Simulation summary

Compound, Case, Functional, Remark, Smallest-magnitude principal value of the ⁶⁹Ga hyperfine tensor [MHz], ⁶⁹Ga A-tensor eigenvalue of intermediate magnitude [MHz], ⁶⁹Ga A-tensor eigenvalue of largest magnitude [MHz]
β-gallium(III) oxide, "(Cl_O–Be_Ga) defect complex, charge +1, spin 1/2, on the Ga site with 4 O at a mean 1.84 Å and the O site with 3 Ga at a mean 1.91 Å, about C1 symmetry, nucleus: Ga with 4 O at 1.82 to 1.94 Å, 1.94 Å from the atom with the most spin", HSE06, the isotropic part lacks core polarization, -55.9, -58.0, -59.8
wurtzite gallium nitride, "(Vac_N–Sn_Ga) defect complex, charge +1, spin 1/2, about C1 symmetry, nucleus: Ga with 3 N at 1.92 to 1.94 Å, 3.4 Å from the atom with the most spin", HSE06, the isotropic part lacks core polarization, 395, 397, 485